2H-copper(I) ferrite was studied in r2SCAN+U, where its mean atoms-in-molecules (AIM) basin volume for Cu equals 14.7 Å3, its mean atoms-in-molecules (AIM) basin volume for Fe equals 7.6 Å3 and its mean atoms-in-molecules (AIM) basin volume for O equals 11.7 Å3.

KCuAuBr6 [P1] was studied in r2SCAN+rVV10, where its E_form equals -0.62 eV atom⁻¹.

Within r2SCAN, In3 La2 Ru2 [P-1, #2] is found to have an indium 5s occupation number per atom of 1.1, an occupied In 5s band center relative to the Fermi level of -6.07 eV, an indium 5p occupation number per atom of 2.0 and an occupied In 5p band center relative to the Fermi level of -2.74 eV.

Within r2SCAN, full-Heusler Rh2MnGe is found to have a R(450 nm) of 43 %, a R(550 nm) of 45 %, a R(633 nm) of 46 % and a R(650 nm) of 47 %.

P1 Re2 [Pnma, #62] was studied in r2SCAN, where its Re–P nearest-neighbor distance equals 2.32 Å.

Within r2SCAN + SOC, Co4 Cu1 Sc1 [F-43m, #216] is found to have a spin-only saturation magnetization μ₀M_s of 0.95 T.

Ba1 Co1 Mo1 P2 [I-4m2, #119] was studied in r2SCAN, where its net magnetic moment μ equals 0.00 Bohr magnetons per atom.

Within r2SCAN, Ag4 Ca5 Sn1 [P4/mmm, #123] is found to have an average volume per atom of 25.6 Å³ per atom.

Within r2SCAN+U, Ba4NpTa3O12 [Im-3m] is found to have an average volume per atom of 14.7 Å³ per atom.

Mn1 O6 Pt2 [P-31m, #162] was studied in r2SCAN, where its average volume per atom equals 10.1 Å³ per atom.

Within r2SCAN, uranophane (CaU2Si2O10(OH)2·5H2O) [P21, #4] is found to have a uranium 6d occupation number per atom of 1.7, a barycentre of the filled part of the U 6d band referenced to the valence band edge Ev of -3.26 eV, a uranium 5f occupation number per atom of 2.5, a barycentre of the filled part of the U 5f band referenced to the valence band edge Ev of -1.79 eV, a hydrogen 1s occupation number per atom of 0.3 and a barycentre of the filled part of the H 1s band referenced to the valence band edge Ev of -6.77 eV.

Ca3 Ge1 In3 Pd2 [P-62m, #189] was studied in r2SCAN, where its average Bader charge of Ca equals 1.37 e, its average Bader charge of Pd equals -1.31 e, its average Bader charge of In equals -0.14 e and its average Bader charge of Ge equals -1.07 e.

Nb1 O4 Ti1 [P-1, #2] was studied in r2SCAN+U shifted to the HSE06 gap, where its refractive index for 589 nm light polarised parallel to the c-axis equals 2.47, its 589 nm refractive index along an indicatrix axis inclined at 17° to b equals 2.75 and its refractive index n at 16° from [100] (λ = 589 nm) equals 2.92.

Within r2SCAN, Cu2 Ge4 Pd2 Sr3 [Immm, #71] is found to have a R(450 nm) of 42 %, a R(550 nm) of 52 %, a R(633 nm) of 51 % and a R(650 nm) of 50 %.

Within r2SCAN+rVV10, C24H16N2 [Cm, #8] is found to have an E_form of 0.04 eV atom⁻¹.

Br6 Pb1 Sb1 Tl1 [P-31c, #163] was studied in r2SCAN+rVV10, where its mean atoms-in-molecules (AIM) basin volume for Tl equals 32.9 Å3, its mean atoms-in-molecules (AIM) basin volume for Pb equals 25.6 Å3, its mean atoms-in-molecules (AIM) basin volume for Sb equals 20.5 Å3 and its mean atoms-in-molecules (AIM) basin volume for Br equals 41.0 Å3.

Within r2SCAN, P1 Pd5 Sc1 [P4/mmm, #123] is found to have a resistivity × MFP, worst axis of 28.1 ×10⁻¹⁶ Ω m².

CuAl3 [P42/n] was studied in r2SCAN, where its Cu-3d N(EF) per eV per Cu atom equals 0.075 and its Al-3p N(EF) per eV per Al atom equals 0.24.

Within r2SCAN, Au1 Rh2 Y2 [P4/mbm, #127] is found to have an Y-4d N(EF) per eV per Y atom of 0.52, a Rh-4d N(EF) per eV per Rh atom of 0.47 and an Au-5d N(EF) per eV per Au atom of 0.11.

AuSbO4 [C2/c] was studied in r2SCAN + SOC, where its VB spin splitting equals 0.00 meV, its linear-in-k valence-band spin-splitting parameter equals 0.00 eV Å, its conduction-band spin splitting Δc equals 0.00 meV and its k-linear conduction-band spin-splitting coefficient equals 0.00 eV Å.

Li2 Mn1 O6 Ru1 [C2, #5] was studied in r2SCAN+U, where its net magnetic moment μ equals 0.00 Bohr magnetons per atom.

Within r2SCAN, Ag1 Mg5 Rh4 [P4/mmm, #123] is found to have an average volume per atom of 15.3 Å³ per atom.

B2 Ir1 W2 [Immm, #71] was studied in r2SCAN, where its CIE 1976 lightness equals 81, its CIELAB a* (+ red, − green) equals 2, its CIE 1976 b* coordinate equals 2 and its C* equals 3.

Ca8 Mn3 N8 [C2/m, #12] was studied in r2SCAN, where its Ca-3d N(EF) per eV per Ca atom equals 0.071, its Mn-3d N(EF) per eV per Mn atom equals 0.73 and its N-2p N(EF) per eV per N atom equals 0.23.